| Formula | Symmetry | Case | Functional | Result | expt. |
|---|---|---|---|---|---|
| CsHAs2O6 | I-4 | - | r²SCAN | ρ_calc 2.84 g/cc; formation energy with respect to competing phases 93 meV/atom; E_coh 3.95 eV atom⁻¹ | - |
| GaGeO₅Y | Pbam, No. 55 | NM calculation | r²SCAN | ρ_calc 5.90 g/cc; E_coh 5.76 eV atom⁻¹ | - |
| alpha-MgH2 | P42/mnm | - | r²SCAN | ρ_calc 1.46 g/cc; formation energy with respect to competing phases -269 meV/atom; E_coh 2.39 eV atom⁻¹ | density 1.45 g/cm³, cohesive energy 658.3 kJ/mol (298.15 K, atomisation enthalpy at 298 K) |
| CrGaO₄V | Imma, No. 74 | - | PBE+U | ρ_calc 5.22 g/cc | - |
| BClMg₂N₂ | Imm2, No. 44 | - | r²SCAN | ρ_calc 2.43 g/cc; formation energy with respect to competing phases 44 meV/atom; E_coh 4.76 eV atom⁻¹ | BClMg2N2 (orthorhombic): density 2.385 g/cm³ (powder, X-ray density) |
| CN₂O₂Yb₂ | P3̄m1, No. 164 | - | r²SCAN | ρ_calc 7.50 g/cc; formation energy with respect to competing phases -44 meV/atom; E_coh 5.93 eV atom⁻¹ | - |
| Mn₃O₉Sr₄ | Cm, No. 8 | - | r²SCAN+U | ρ_calc 5.19 g/cc; formation energy with respect to competing phases 38 meV/atom | - |
| Fe₂MnO₁₂V₃ | Cc, No. 9 | - | r²SCAN+U | ρ_calc 4.56 g/cc | - |
| AgBa₂O₁₀Ta₃ | C2/m, No. 12 | - | r²SCAN+rVV10 | ρ_calc 7.73 g/cc; E_coh 6.80 eV atom⁻¹ | - |
| KMn2F7 | C2/c | - | GGA-PBE | ρ_calc 2.96 g/cc; formation energy with respect to competing phases 4 meV/atom; E_coh 4.24 eV atom⁻¹ | - |
| AgO₃Ti | Pbcm, No. 57 | - | r²SCAN | ρ_calc 5.55 g/cc; formation energy with respect to competing phases 135 meV/atom; E_coh 5.14 eV atom⁻¹ | - |
| 1T-ZrSe2 | P-3m1 | - | r²SCAN+D4 | ρ_calc 5.29 g/cc; formation energy with respect to competing phases -134 meV/atom | density 5.47 g/cm³ |
| CoK₂Se₂ | Ibam, No. 72 | - | r²SCAN | ρ_calc 3.39 g/cc; E_coh 3.30 eV atom⁻¹ | - |
| Gd3Sn2Si | Cmcm | - | r²SCAN | ρ_calc 7.77 g/cc; formation energy with respect to competing phases 40 meV/atom; E_coh 4.66 eV atom⁻¹; DOS at EF 0.57 per eV per atom | - |
| C₈Nb₉S₂ | P6̄m2, No. 187 | - | GGA-PBE | ρ_calc 6.65 g/cc; formation energy with respect to competing phases 36 meV/atom; E_coh 7.57 eV atom⁻¹; DOS at EF 0.36 per eV per atom | - |
| CuCrO4 | I-4 | - | r²SCAN | ρ_calc 3.53 g/cc; E_coh 4.51 eV atom⁻¹ | - |
| BiCdNaSr | F4̄3m, No. 216 | - | r²SCAN | ρ_calc 5.77 g/cc; formation energy with respect to competing phases 134 meV/atom; E_coh 2.12 eV atom⁻¹ | - |
| As₂Au₃CsK₂ | R3̄m, No. 166 | - | r²SCAN+rVV10 | ρ_calc 7.04 g/cc; E_coh 3.10 eV atom⁻¹ | - |
| C₂I₅La₄ | Immm, No. 71 | - | r²SCAN+rVV10 | ρ_calc 5.66 g/cc; formation energy with respect to competing phases 19 meV/atom; E_coh 4.97 eV atom⁻¹; DOS at EF 0.18 per eV per atom | - |
| Be₂MgO₈P₂ | C2, No. 5 | - | r²SCAN+U | ρ_calc 2.88 g/cc | - |
| HfOs2B | Pnma | - | r²SCAN | ρ_calc 17.75 g/cc; formation energy with respect to competing phases 119 meV/atom; E_coh 7.67 eV atom⁻¹; DOS at EF 0.50 per eV per atom | - |
| C₂O₃SrTm₄ | R3̄m, No. 166 | - | r²SCAN | ρ_calc 9.35 g/cc; formation energy with respect to competing phases 32 meV/atom | - |
| Co₂Li₂O₁₂S₃ | Fmm2, No. 42 | - | r²SCAN+U | ρ_calc 3.38 g/cc; formation energy with respect to competing phases 23 meV/atom | - |
| Rb₂(OH)₂·H₂O | P4₂cm, No. 101 | - | r²SCAN+rVV10 | ρ_calc 2.54 g/cc; E_coh 3.46 eV atom⁻¹ | - |
| iron(III) vanadate (FeVO₄) | Cc, No. 9 | - | r²SCAN+U | ρ_calc 4.52 g/cc | FeVO4 (phase not stated): density 3.65 g/cm³ (crystalline phase) |
| HgCl2 | P-3m1 | - | rev-vdW-DF2 | ρ_calc 5.83 g/cc | HgCl2 (Pnma): density 5.42 g/cm³ (specific gravity) |
| GaZrSe3 | P3m1 | - | r²SCAN+rVV10 | ρ_calc 5.20 g/cc; formation energy with respect to competing phases 3 meV/atom; E_coh 4.62 eV atom⁻¹ | - |
| AsAuYb | P6̄2m, No. 189 | - | r²SCAN | ρ_calc 11.93 g/cc; formation energy with respect to competing phases -29 meV/atom; E_coh 3.75 eV atom⁻¹; DOS at EF 0.13 per eV per atom | - |
| PTi₂ | P6̄2m, No. 189 | - | r²SCAN | ρ_calc 4.77 g/cc; formation energy with respect to competing phases 13 meV/atom; E_coh 5.40 eV atom⁻¹; DOS at EF 0.90 per eV per atom | PTi2 (phase not stated): density 4.67 g/cm³ (X-ray) |
| GaYZn | P6₃mc, No. 186 | - | r²SCAN | ρ_calc 6.21 g/cc; formation energy with respect to competing phases -44 meV/atom; E_coh 3.49 eV atom⁻¹; DOS at EF 0.12 per eV per atom | - |
| BaHgO₂ | P6₃/mmc, No. 194 | - | r²SCAN | ρ_calc 6.66 g/cc; formation energy with respect to competing phases 37 meV/atom; E_coh 3.79 eV atom⁻¹ | - |
| CoMnSe₂ | I4̄2d, No. 122 | - | r²SCAN+rVV10 | ρ_calc 5.00 g/cc; formation energy with respect to competing phases 33 meV/atom; E_coh 4.05 eV atom⁻¹ | - |